Computed values

Crystal & System & Functional & Remark & Result \\
\hline
CH$_{3}$CH* dissociation to CH$_{3}$* + CH* on Si-terminated WSi$_{2}$(112) (tetragonal phase) & - & harmonic transition-state theory on r²SCAN+rVV10//rev-vdW-DF2 & the same calculation in rev-vdW-DF2 missed its lab check on barriers; the surface itself rearranges & decadic logarithm of the forward rate coefficient in s⁻¹ at 200 °C -6.8; decadic logarithm of the forward rate coefficient in s⁻¹ at 300 °C -3.3; decadic logarithm of the forward rate coefficient in s⁻¹ at 400 °C -0.8; log10(k$_{rev}$/s⁻¹) at 300 °C, per site at unit coverages -12.2 \\
the reaction AlH(CH3)* → Al(CH3)* + H* on Al-terminated Al3Ta(110) & - & harmonic transition-state theory on rev-vdW-DF2 & this method missed its lab check on barriers & decadic logarithm of the forward rate coefficient in s⁻¹ at 200 °C 6.9; decadic logarithm of the forward rate coefficient in s⁻¹ at 300 °C 8.1; decadic logarithm of the forward rate coefficient in s⁻¹ at 400 °C 9.0 \\
Ni(CO)$_{4}$_ad → Ni(CO)$_{3}$_ad + CO_ad on NiSi(010) (Ni/Si-term., b < a < c) & - & harmonic transition-state theory on RPBE//rev-vdW-DF2 & it probably has a faster way to split & decadic logarithm of the forward rate coefficient in s⁻¹ at 200 °C 10.7; decadic logarithm of the forward rate coefficient in s⁻¹ at 300 °C 11.1; decadic logarithm of the forward rate coefficient in s⁻¹ at 400 °C 11.3; log10(k$_{rev}$/s⁻¹) at 300 °C, per site at unit coverages 0.9; log10 of the reactive sticking probability at 300 °C -7.7 \\
the reaction AlF2* → AlF* + F* on Mo(111) & - & harmonic transition-state theory on optB88-vdW//rev-vdW-DF2 & the same calculation in rev-vdW-DF2 missed its lab check on barriers & decadic logarithm of the forward rate coefficient in s⁻¹ at 200 °C 6.2; decadic logarithm of the forward rate coefficient in s⁻¹ at 300 °C 7.5; decadic logarithm of the forward rate coefficient in s⁻¹ at 400 °C 8.4; log10(k$_{rev}$/s⁻¹) at 300 °C, per site at unit coverages 10.4 \\
AlBr* → Al* + Br* step on the (111) surface of Al$_{3}$Sc with mixed Al/Sc termination & - & harmonic transition-state theory on RPBE//rev-vdW-DF2 & - & decadic logarithm of the forward rate coefficient in s⁻¹ at 200 °C 8.1; decadic logarithm of the forward rate coefficient in s⁻¹ at 300 °C 8.9; decadic logarithm of the forward rate coefficient in s⁻¹ at 400 °C 9.4; log10(k$_{rev}$/s⁻¹) at 300 °C, per site at unit coverages 10.3; log10 of the reactive sticking probability at 300 °C 0.0 \\
dissociation of adsorbed CH$_{3}$NCH$_{2}$ into CH$_{3}$NCH* and H* on Si-terminated NbSi$_{2}$(10$\bar{1}$2) & - & harmonic transition-state theory on rev-vdW-DF2 & this method missed its lab check on barriers & decadic logarithm of the forward rate coefficient in s⁻¹ at 200 °C 8.0; decadic logarithm of the forward rate coefficient in s⁻¹ at 300 °C 8.9; decadic logarithm of the forward rate coefficient in s⁻¹ at 400 °C 9.6; log10(k$_{rev}$/s⁻¹) at 300 °C, per site at unit coverages 7.0; log10 of the reactive sticking probability at 300 °C 0.0 \\
the reaction CHCHCHCHCHC* + O* → CCHCHCHCHC* + OH* on Rh(111) & - & harmonic transition-state theory on RPBE//rev-vdW-DF2 & - & log10 of the forward rate coefficient in s⁻¹ per surface site at 200 °C, for unit coverages of the reactants -0.1; log10 of the forward rate coefficient in s⁻¹ per surface site at 300 °C, for unit coverages of the reactants 2.3; log10 of the forward rate coefficient in s⁻¹ per surface site at 400 °C, for unit coverages of the reactants 3.9; log10(k$_{rev}$/s⁻¹) at 300 °C, per site at unit coverages 2.7 \\
dissociation of adsorbed SiBrI$_{3}$ into SiI$_{3}$* and Br* on Si-terminated t-MoSi$_{2}$(112) (tetragonal) & - & harmonic transition-state theory on rev-vdW-DF2 & this method missed its lab check on barriers & decadic logarithm of the forward rate coefficient in s⁻¹ at 200 °C 10.7; decadic logarithm of the forward rate coefficient in s⁻¹ at 300 °C 11.1; decadic logarithm of the forward rate coefficient in s⁻¹ at 400 °C 11.4; log10(k$_{rev}$/s⁻¹) at 300 °C, per site at unit coverages -2.7; log10 of the reactive sticking probability at 300 °C -0.1 \\
CH$_{2}$NH* → CHNH* + H* on Ni(111) & - & harmonic transition-state theory on optB88-vdW//rev-vdW-DF2 & the same calculation in rev-vdW-DF2 missed its lab check on barriers & decadic logarithm of the forward rate coefficient in s⁻¹ at 200 °C 10.7; decadic logarithm of the forward rate coefficient in s⁻¹ at 300 °C 11.1; decadic logarithm of the forward rate coefficient in s⁻¹ at 400 °C 11.5; log10(k$_{rev}$/s⁻¹) at 300 °C, per site at unit coverages 7.2; log10 of the reactive sticking probability at 300 °C 0.0 \\
surface reaction cyclo[CH$_{2}$CH$_{2}$CH$_{2}$CH$_{2}$CH$_{2}$CH$_{2}$CH$_{2}$CH](ads) → cyclo[CH$_{2}$CH$_{2}$CH$_{2}$CH$_{2}$CH$_{2}$CH$_{2}$CHCH](ads) + H(ads) on IrAl(110) with mixed Al/Ir termination & - & harmonic transition-state theory on rev-vdW-DF2 & this method missed its lab check on barriers & decadic logarithm of the forward rate coefficient in s⁻¹ at 200 °C 8.3; decadic logarithm of the forward rate coefficient in s⁻¹ at 300 °C 9.2; decadic logarithm of the forward rate coefficient in s⁻¹ at 400 °C 9.8; log10(k$_{rev}$/s⁻¹) at 300 °C, per site at unit coverages 1.1 \\
reaction Mo((CH3)3CNH)(NH)* → Mo((CH3)3CN)(NH)* + H* on Mo/N-terminated β-Mo2N(001) & - & harmonic transition-state theory on RPBE//rev-vdW-DF2 & the barrier may be too low, as DFT didn't follow the whole path & decadic logarithm of the forward rate coefficient in s⁻¹ at 200 °C 6.5; decadic logarithm of the forward rate coefficient in s⁻¹ at 300 °C 7.7; decadic logarithm of the forward rate coefficient in s⁻¹ at 400 °C 8.5 \\
reaction ring-C6* → chain-C6* on Si-terminated IrSi(011) (axes b < a < c) & chain-C6: a chain of bare carbon atoms, ring-C6: a ring of bare carbon atoms & harmonic transition-state theory on RPBE//rev-vdW-DF2 & - & decadic logarithm of the forward rate coefficient in s⁻¹ at 200 °C 5.1; decadic logarithm of the forward rate coefficient in s⁻¹ at 300 °C 6.7; decadic logarithm of the forward rate coefficient in s⁻¹ at 400 °C 7.7; log10(k$_{rev}$/s⁻¹) at 300 °C -0.2 \\
dissociation of adsorbed RuO into adsorbed Ru and O on Ru(10$\bar{1}$1) & - & harmonic transition-state theory on r²SCAN+rVV10//rev-vdW-DF2 & the same calculation in rev-vdW-DF2 missed its lab check on barriers & decadic logarithm of the forward rate coefficient in s⁻¹ at 200 °C 10.4; decadic logarithm of the forward rate coefficient in s⁻¹ at 300 °C 10.9; decadic logarithm of the forward rate coefficient in s⁻¹ at 400 °C 11.2; log10(k$_{rev}$/s⁻¹) at 300 °C, per site at unit coverages 8.5 \\
dissociation of adsorbed CCHCHC into 2 adsorbed CHC on the N/Ti-terminated TiN(100) surface & - & harmonic transition-state theory on rev-vdW-DF2 & this method missed its lab check on barriers; a much lower path may exist & decadic logarithm of the forward rate coefficient in s⁻¹ at 200 °C -5.2; decadic logarithm of the forward rate coefficient in s⁻¹ at 300 °C -1.5; decadic logarithm of the forward rate coefficient in s⁻¹ at 400 °C 1.2; log10(k$_{rev}$/s⁻¹) at 300 °C, per site at unit coverages 3.8 \\
I loss from SiCl$_{2}$I$_{2}$* to give SiCl$_{2}$I* and I* on Si-terminated C49-TiSi$_{2}$(021) (a axis shortest, b axis longest) & - & harmonic transition-state theory on optB88-vdW//rev-vdW-DF2 & the same calculation in rev-vdW-DF2 missed its lab check on barriers & decadic logarithm of the forward rate coefficient in s⁻¹ at 200 °C 12.4; decadic logarithm of the forward rate coefficient in s⁻¹ at 300 °C 12.4; decadic logarithm of the forward rate coefficient in s⁻¹ at 400 °C 12.4; log10 of the reactive sticking probability at 300 °C 0.0 \\
the reaction SiH2* → SiH* + H* on Si-terminated ZrSi2(021) (axes c < a < b) & - & harmonic transition-state theory on RPBE//rev-vdW-DF2 & - & decadic logarithm of the forward rate coefficient in s⁻¹ at 200 °C 11.0; decadic logarithm of the forward rate coefficient in s⁻¹ at 300 °C 11.4; decadic logarithm of the forward rate coefficient in s⁻¹ at 400 °C 11.7; log10(k$_{rev}$/s⁻¹) at 300 °C, per site at unit coverages 6.7 \\
surface reaction CCCC_ads → CCC_ads + C$_{ads}$ at the Al-terminated (110) surface of Al$_{3}$Ti & - & harmonic transition-state theory on optB88-vdW//rev-vdW-DF2 & the same calculation in rev-vdW-DF2 missed its lab check on barriers; the surface itself rearranges & decadic logarithm of the forward rate coefficient in s⁻¹ at 200 °C 7.6; decadic logarithm of the forward rate coefficient in s⁻¹ at 300 °C 8.6; decadic logarithm of the forward rate coefficient in s⁻¹ at 400 °C 9.3; log10(k$_{rev}$/s⁻¹) at 300 °C, per site at unit coverages 2.3 \\
CH$_{3}$N(CH$_{2}$)CHCN(CH$_{3}$)CH$_{3}$* → CH$_{3}$N(CH)CHCN(CH$_{3}$)CH$_{3}$* + H* on Co(0001) & - & harmonic transition-state theory on rev-vdW-DF2 & this method missed its lab check on barriers & decadic logarithm of the forward rate coefficient in s⁻¹ at 200 °C 8.8; decadic logarithm of the forward rate coefficient in s⁻¹ at 300 °C 9.6; decadic logarithm of the forward rate coefficient in s⁻¹ at 400 °C 10.1; log10(k$_{rev}$/s⁻¹) at 300 °C, per site at unit coverages 7.9 \\
CH$_{2}$CO* → CHCO* + H* on Ir(111) & - & harmonic transition-state theory on optB88-vdW//rev-vdW-DF2 & the same calculation in rev-vdW-DF2 missed its lab check on barriers & decadic logarithm of the forward rate coefficient in s⁻¹ at 200 °C 10.3; decadic logarithm of the forward rate coefficient in s⁻¹ at 300 °C 10.9; decadic logarithm of the forward rate coefficient in s⁻¹ at 400 °C 11.4; log10(k$_{rev}$/s⁻¹) at 300 °C, per site at unit coverages 7.2; log10 of the reactive sticking probability at 300 °C 0.0 \\
the reaction NH2NH* → NH2* + NH* on W(110) & - & harmonic transition-state theory on r²SCAN+rVV10//rev-vdW-DF2 & the same calculation in rev-vdW-DF2 missed its lab check on barriers & decadic logarithm of the forward rate coefficient in s⁻¹ at 200 °C 9.6; decadic logarithm of the forward rate coefficient in s⁻¹ at 300 °C 10.3; decadic logarithm of the forward rate coefficient in s⁻¹ at 400 °C 10.8; log10(k$_{rev}$/s⁻¹) at 300 °C, per site at unit coverages -13.6 \\
the reaction cod* + O* → cyclo[CH2CH2CHCHCH2CHCHCH]* + OH* on Cu(111) & cod: 1,5-cyclooctadiene & harmonic transition-state theory on r²SCAN+rVV10//rev-vdW-DF2 & the same calculation in rev-vdW-DF2 missed its lab check on barriers & log10 of the forward rate coefficient in s⁻¹ per surface site at 200 °C, for unit coverages of the reactants 7.6; log10 of the forward rate coefficient in s⁻¹ per surface site at 300 °C, for unit coverages of the reactants 8.4; log10 of the forward rate coefficient in s⁻¹ per surface site at 400 °C, for unit coverages of the reactants 8.9; log10(k$_{rev}$/s⁻¹) at 300 °C, per site at unit coverages 5.8 \\
*Ta(NH$_{2}$)I$_{3}$ → *Ta(HI)(NH)I$_{2}$ on ε-TaN(10$\bar{1}$1) (N-terminated) & - & harmonic transition-state theory on rev-vdW-DF2 & this method missed its lab check on barriers; the barrier may be far too high, as the path may not begin at the reactant's lowest pose; only an estimate, as no saddle converged & decadic logarithm of the forward rate coefficient in s⁻¹ at 200 °C -2.9; decadic logarithm of the forward rate coefficient in s⁻¹ at 300 °C 0.0; decadic logarithm of the forward rate coefficient in s⁻¹ at 400 °C 2.1; log10(k$_{rev}$/s⁻¹) at 300 °C 10.8 \\
the reaction RuH(PF3)* → RuH* + PF3* on Ru/Si-terminated CsCl-type RuSi(110) & - & harmonic transition-state theory on RPBE//rev-vdW-DF2 & - & decadic logarithm of the forward rate coefficient in s⁻¹ at 200 °C -0.2; decadic logarithm of the forward rate coefficient in s⁻¹ at 300 °C 2.0; decadic logarithm of the forward rate coefficient in s⁻¹ at 400 °C 3.6; log10(k$_{rev}$/s⁻¹) at 300 °C, per site at unit coverages 5.5 \\
the reaction H2O* + O* → 2 OH* on Al-terminated γ-TiAl(110) & - & harmonic transition-state theory on rev-vdW-DF2 & this method missed its lab check on barriers & log10 of the forward rate coefficient in s⁻¹ per surface site at 200 °C, for unit coverages of the reactants 11.1; log10 of the forward rate coefficient in s⁻¹ per surface site at 300 °C, for unit coverages of the reactants 11.2; log10 of the forward rate coefficient in s⁻¹ per surface site at 400 °C, for unit coverages of the reactants 11.4; log10(k$_{rev}$/s⁻¹) at 300 °C, per site at unit coverages 13.1 \\
the reaction SiClF3* → SiClF2* + F* on Si-terminated Mo3Si(110) & - & harmonic transition-state theory on rev-vdW-DF2 & this method missed its lab check on barriers & decadic logarithm of the forward rate coefficient in s⁻¹ at 200 °C 5.4; decadic logarithm of the forward rate coefficient in s⁻¹ at 300 °C 6.5; decadic logarithm of the forward rate coefficient in s⁻¹ at 400 °C 7.3; log10(k$_{rev}$/s⁻¹) at 300 °C, per site at unit coverages 0.4; log10 of the reactive sticking probability at 300 °C -7.1 \\
reaction Al(acac)(CH3)2* → Al(acac)(CH3)* + CH3* on Al-terminated RuAl(100) & acac: acetylacetonate & harmonic transition-state theory on optB88-vdW//rev-vdW-DF2 & the same calculation in rev-vdW-DF2 missed its lab check on barriers; no saddle, as the path falls straight to the products & decadic logarithm of the forward rate coefficient in s⁻¹ at 200 °C 6.7; decadic logarithm of the forward rate coefficient in s⁻¹ at 300 °C 7.6; decadic logarithm of the forward rate coefficient in s⁻¹ at 400 °C 8.2; log10(k$_{rev}$/s⁻¹) at 300 °C, per site at unit coverages 7.1; log10 of the reactive sticking probability at 300 °C 0.0 \\
the reaction (CH3)3CNH2* → (CH3)3CNH* + H* on Si-terminated TaSi2(10-12) & - & harmonic transition-state theory on RPBE//rev-vdW-DF2 & - & decadic logarithm of the forward rate coefficient in s⁻¹ at 200 °C 2.2; decadic logarithm of the forward rate coefficient in s⁻¹ at 300 °C 4.1; decadic logarithm of the forward rate coefficient in s⁻¹ at 400 °C 5.4; log10(k$_{rev}$/s⁻¹) at 300 °C, per site at unit coverages 0.9; log10 of the reactive sticking probability at 300 °C -10.6 \\
AlH$_{3}$F* → AlH$_{2}$F* + H* on Al/Rh-terminated RhAl(110) & - & harmonic transition-state theory on rev-vdW-DF2 & this method missed its lab check on barriers & decadic logarithm of the forward rate coefficient in s⁻¹ at 200 °C 12.7; decadic logarithm of the forward rate coefficient in s⁻¹ at 300 °C 12.8; decadic logarithm of the forward rate coefficient in s⁻¹ at 400 °C 12.9; log10(k$_{rev}$/s⁻¹) at 300 °C, per site at unit coverages 8.5 \\